ensemble Monte Carlo (on r²SCAN's valleys corrected by HSE06) predicts that Al1 As1 Se1 Zn1 (space group R3m, rhombohedral) has an electron drift velocity reduction from E_peak to 2E_peak of 23 %, a peak electron drift velocity of 1.51 10⁷ cm/s, a field E at which electron vd reaches 90% of v_max of 16 kV/cm, an electron drift mobility in the field direction from Monte Carlo simulation of 1300 cm2/V·s, a threshold field Eth for peak electron velocity of 22 kV/cm and an average electron energy at 100 kV/cm of 0.442 eV.